Simulation summary

According to r2SCAN, the (100) NaTa<sub>3</sub>N<sub>5</sub> surface (Cmcm) has an E<sub>vac</sub> − E<sub>F</sub> of 2.59 eV.
Experiment gives W2C (phase not stated) a work function of 3.85 eV (polycrystal, carburised W wire, phase presumed W2C, Richardson constant A = 0.35 A/cm2/K2, thermionic emission). At the r2SCAN level, the (10-11) ε-Fe2N-type W<sub>2</sub>C surface shows an E<sub>vac</sub> − E<sub>F</sub> of 4.01 eV.